Computed values

a-InGaZnO4 at a low density of 5.53 g/cm³, In atom (bonded to 6 O; to 5 O without the defect; 3.19 Å from the defect) at an O vacancy holding one H (charge +1; as H on metal; the missing O was bonded to 2 In and 1 Zn; nearest metals In at 1.9 Å, In at 2.0 Å, In at 3.2 Å, Zn at 3.4 Å and In at 3.4 Å) by HSE06 on r2SCAN geometries (remark: such values missed their lab check, which had only other elements; a learned potential made the glass; includes a lasting rearrangement of the glass) -> QCC C_Q for In-115 -420 MHz